DFT results

## Rb2Al2BiAsH2 (Pm), -0.8% uniaxial strain along [010]
HSE results
maximum first-shell bond length around aluminum: 1.660 Å
avg. transverse strain ε_T: 0.200 %

## CuPdSn2S6 (Cm)
rev-vdW-DF2 results
formation energy per atom: -0.3 eV atom⁻¹

## ordered LaAs0.8Sb0.2 (I4/mmm), -0.75% biaxial strain in the (001) plane
SG4 results
density of states within about 0.2 eV of the Fermi energy: 0.113 states/eV per atom
strain energy: 2.015 meV per atom
avg. in-plane stress (+ = tension): -1.419 GPa

## Hg3Zn3S2Se4 (P3m1)
PET-MAD-S 1.6 (machine-learned potential) results
remark: without LO-TO splitting
top zone-centre optical mode: 303 1/cm